Simulation summary

A neutral Se vacancy in CsPdSe (space group C2/m) (Se-rich) was studied in r2SCAN, where its formation energy equals 3.3 eV.

Within r2SCAN+rVV10, Sc3In3Se4S2 (space group P-3m1) is found to have a net magnetic moment of 0.0 μB per atom.

The (10-12) surface of TmAl2Ge2 (space group P63/mmc) was studied in r2SCAN, where its work function equals 4.3 eV.

Within r2SCAN, NaTi3Ru2IrAlBi (space group I-4m2) is found to have a shear modulus of 53 GPa and a Young's modulus of 131 GPa.

InWO3 (space group Pm-3m) was studied in r2SCAN, where its shear modulus equals 103 GPa and its Young's modulus equals 267 GPa.

The (01-18) surface of Ti2FeCo3GaGe (space group R3m) was studied in r2SCAN, where its surface energy equals 2.1 J/m².

Rb8Zn4Ge4O15(O2) (space group P21) was studied in r2SCAN, where its net magnetic moment equals 0.0 μB per atom.

Within r2SCAN+rVV10, Cs2La3Ga5Si4 (space group C2/m) is found to have a net magnetic moment of 0.0 μB per atom.